Ta4CN (space group P312) by PBE+rVV10L (remark: doubtful: it includes the strain energy of another functional's geometry) → energy relative to the P31m order -15.65 meV/atom